Computed values

[PBEsol+DMFT] TaTiMn4 [F-43m]: maximum long-time d-shell magnetic moment in the paramagnetic phase = 0.580 μ_B, highest instantaneous on-site magnetic moment of the d electrons = 2.057 μ_B, quasiparticle mass enhancement factor m*/mb = 1.553